Computed values

We ran PBEsol, quasi-harmonic to first order on V2MoP (No. 131) and found that its mean linear thermal expansivity at 300 K calculated with the PBEsol functional is 7.3 ×10⁻⁶ K⁻¹, its average linear thermal expansion coefficient from 300 to 1000 K calculated with PBEsol is 8.0 ×10⁻⁶ K⁻¹, its thermodynamic Gruneisen parameter γth from PBEsol at T = 300 K is 1.81 and its isochoric thermal pressure coefficient at 300 K calculated with the PBEsol functional is 5.28 MPa/K.

We ran DFT (PBEsol) on LuHfSbTe (R3m) and found that its ρ_calc is 9.95 g/cm³ and its Fermi-level density of states is 0.54 per eV per atom.

When aluminum arsenite (No. 62) is calculated with G0W0 from r2SCAN, the calculated difference between the direct and fundamental G0W0 band gaps without excitonic effects is 0.09 eV.

When Sr2ErGa2 (P4/mbm) is calculated with r2SCAN meta-GGA, the ΔEf is -0.32 eV per atom.

We ran r2SCAN meta-GGA on cesium tetrafluoroaluminate (No. 88) and found that its high-frequency dielectric constant ε∞ (r2SCAN) is 1.88.

When NaCu3O2 (No. 72) is calculated with r2SCAN meta-GGA, the DOS effective mass of electrons mde is 1.888 m0, the effective electron mass mn* in the direction of lowest mass is 0.882 m0, the heaviest principal electron mass is 1.927 m0, the splitting between the lowest and next conduction bands at the conduction band minimum is 0.50 eV, the hole DOS mass is 2.667 m0 and the effective hole mass mh* along the direction of smallest mass is 0.845 m0.

When Cd(NO3)Br (P21) is calculated with r2SCAN meta-GGA, the high-frequency dielectric constant ε∞ (r2SCAN) is 3.40.

We ran PBEsol, harmonic on RbHClF (No. 31) and found that its lowest Γ-point optical phonon frequency (PBEsol, negative if imaginary) is 32 1/cm, its ω_max(Γ) (PBEsol, no NAC) is 2642 1/cm, its lowest phonon frequency at cell-doubling q-points (PBEsol, negative if imaginary) is 21 1/cm, its PBEsol frequency of the most unstable phonon mode (negative, or 0 if no mode is unstable) is 0 1/cm, its PBEsol highest phonon frequency ω_max is 2710 1/cm and its centroid of the PBEsol phonon density of states is 445 1/cm.

We ran r2SCAN meta-GGA on Ti3In5 (No. 65) and found that its ρ_calc is 7.32 g/cm³, its E_coh per atom is 3.47 eV per atom and its Fermi-level density of states is 0.627 per eV per atom.

We ran DFT (PBEsol) on AgOsO3 (Fd-3m) and found that its ΔEf is -0.68 eV per atom.

When ordered Zr0.875Ti0.125O2 (No. 1) is calculated with r2SCAN meta-GGA, the ΔEf is -3.67 eV per atom.

We ran r2SCAN meta-GGA on PbY4Ge3O14 (R-3m) and found that its high-frequency dielectric constant ε∞ (r2SCAN) is 4.33.

When Ti3Mo (No. 63) is calculated with r2SCAN meta-GGA, the ρ_calc is 5.99 g/cm³, the formation energy ΔEcp relative to the most competing phases is 64 meV per atom, the E_coh per atom is 4.92 eV per atom and the Fermi-level density of states is 1.17 per eV per atom.

When bromine monochloride (No. 63) is calculated with r2SCAN+rVV10, the average volume per atom is 28.1 A^3/atom.

When CaGeAsBr3 (No. 156) is calculated with r2SCAN+rVV10, the net spin moment is 0.00 Bohr magnetons per atom.

We ran r2SCAN, from the optical spectrum on LiSn (No. 221) and found that its Drude plasma energy ħω_p is 9.21 eV.

We ran r2SCAN+rVV10 on KMgP (No. 129) and found that its average volume per atom is 24.6 A^3/atom.

When BaAl3Ge (No. 107) is calculated with r2SCAN meta-GGA, the average volume per atom is 23.1 A^3/atom.

We ran r2SCAN meta-GGA on TlCa2Nb3O10 (No. 14) and found that its splitting between the top two valence bands at the VBM is 0.00 eV, its smallest splitting between the lowest and next conduction bands near the conduction band minimum is 0.40 eV, its closest approach in energy of the top valence band to the next lower band around the VBM is 0.00 eV, its splitting between the spin-up and spin-down conduction band minima is 0.00 eV and its magnitude of the exchange splitting of the valence band edge is 0.00 eV.

We ran r2SCAN, averaged at 300 K on Mg2BiI (No. 166) and found that its average effective mass of holes is 0.74 m0.

We ran an independent-particle absorption spectrum (r2SCAN, shifted to HSE06's gap) on senarmontite (antimony(III) oxide) and found that its birefringence at 589 nm is 0.000, its refractive index at 589 nm is 2.13 and its calculated blueshift of the optical absorption onset from the electronic band gap is 0.17 eV. Measurements on it find a refractive index of 2.087 (senarmontite, at 589 nm). Measurements on Sb2O3 (valentinite, Pccn) find a size of the birefringence of 0.17 (single crystal).

We ran HSE06 hybrid DFT on RbNbO2 (No. 194) and found that its calculated bandgap energy is 1.49 eV.

When Li2SrTiO4 (No. 121) is calculated with r2SCAN meta-GGA, the net spin moment is 0.00 Bohr magnetons per atom.

When ZrNiP (Pnma) is calculated with DFT (PBEsol), the lowest plasma frequency ωp along any direction is 1.98 eV, the largest principal plasma frequency is 2.77 eV, the rms Fermi velocity is 2.54 10⁵ m/s, the bulk resistivity times mean free path, ρ0λ is 22.3 10⁻¹⁶ Ω m², the ρ × λ (best axis) is 17.0 10⁻¹⁶ Ω m² and the resistivity × electron MFP, worst axis is 32.7 10⁻¹⁶ Ω m².